Calculated properties

SnCd3STe3 [P3m1], -0.8% biaxial strain in the (11-20) plane by HSE06 hybrid DFT → computed Eg (direct) 1.829 eV, total energy per atom referenced to zero strain 0.790 meV atom⁻¹, half-trace of the in-plane stress tensor (compression negative) -0.380 GPa
ZnHgSi2P4 [I-4] by HSE06 hybrid DFT → computed Eg (direct) 2.228 eV, harmonic mean of the directional hole effective masses 0.286 m₀
Rb2TeBr2Cl2I2 [C2/m], -4.5% uniaxial strain along [010] by GLLB-SC → computed Eg (direct) 3.319 eV
orthorhombic ordered Ge0.5Sn0.25Si0.25O2 [#44] by r2SCAN meta-GGA → computed Eg (direct) 2.598 eV
rhombohedral Cd6HgSe7 [#160] by DFT (PBEsol) (remark: doubtful: the gap is so narrow that the bands may be crossed or inverted) → computed Eg (direct) 0.085 eV
rhombohedral NiPbH6 [#166] by WC → computed Eg (direct) 2.139 eV
monoclinic ordered Pb3Cd2Se2Te0.5S2.5 [#6], uniaxial [100] strain of -3% by HSE06 hybrid DFT → computed Eg (direct) 0.823 eV
BaSbTe2F [C2/m] by DFT-LDA → computed Eg (direct) 0.526 eV
monoclinic C20H8S2 [#14], under 4.5 GPa by r²SCAN+D3(BJ)-ATM → computed Eg (direct) 2.019 eV
ilmenite-type zinc metatitanate [#148], (0001) biaxial strain, ε = +3% by BLYP → computed Eg (direct) 3.022 eV; vs experiment: unstrained ZnTiO3 (R-3): band gap = 3.06 eV
RhSeBr [P3m1], on the lattice of RhTeBr by DD-RSH-CAM → computed Eg (direct) 2.315 eV
hexagonal CsScS2 [#194] by HSE12s → computed Eg (direct) 3.708 eV